First-principles data

r2SCAN meta-GGA run on AcNbO4 [I41/a, no. 88] finished: average volume per atom = 15.3 A^3/atom
HSE06 hybrid DFT run on CsZnAsSe4 [I-4, no. 82] finished: computed energy band gap = 2.41 eV
r2SCAN+U run on MnV3O5 [P-1, no. 2] finished: enthalpy of formation = -2.27 eV atom⁻¹
r2SCAN+rVV10 run on CdPtCl6 [R-3, no. 148] finished: mass density = 4.80 g/cm^3, E_compound − E_competing phases = 19 meV/atom, cohesive energy (E_coh) = 2.83 eV atom⁻¹
r2SCAN meta-GGA run on Si2BON3 [R32, no. 155] finished: mass density = 2.48 g/cm^3, E_compound − E_competing phases = 40 meV/atom, cohesive energy (E_coh) = 6.34 eV atom⁻¹
HSE06 hybrid DFT run on BiOF (bismuthyl fluoride) [Ccc2, no. 37] finished: enthalpy of formation = -1.63 eV atom⁻¹
DFT (PBE) run on Pr2SiB5 [Cmmm, no. 65] finished: bulk modulus K = 140 GPa
r2SCAN meta-GGA run on CsRb4AgAu4 [P4/mmm] finished: magnetic moment = 0.00 μB per atom